DFT results

WC run on cubic O3PbTi (#221), relaxed from Pm-3m (remark: doubtful: it includes the strain energy of another functional's geometry) finished: total energy with respect to the P4mm structure = 12.23 meV/atom
DFT (PBEsol) run on MnNaO2 (#2), -3% biaxial strain in (001), no Poisson relaxation finished: magnetic moment = 0.00 μ_B/atom
DFT (PBE) run on FeNi6Pt (#123) finished: density of electronic states g(E) within roughly 0.2 eV on either side of the Fermi level = 1.194 states/eV per atom, degree of spin polarisation around EF = -62.20 %, maximum atom-resolved spin moment = 2.802 μ_B
PET-OMat-S (machine-learned potential) run on CaO6SrTiZr (#85) finished: average volume per atom = 12.8 Å^3/atom